r²SCAN with spin–orbit coupling run on C4H5AgN2 (P21/c) finished: valence spin splitting = 0.00 meV, valence spin splitting coefficient α = 0.00 eV Å, conduction spin splitting = 0.00 meV, conduction spin splitting coefficient α = 0.00 eV Å
r²SCAN with spin–orbit coupling run on I5 In2 K3 (#12) finished: valence spin splitting = 0.00 meV, valence spin splitting coefficient α = 0.00 eV Å, conduction spin splitting = 0.00 meV, conduction spin splitting coefficient α = 0.00 eV Å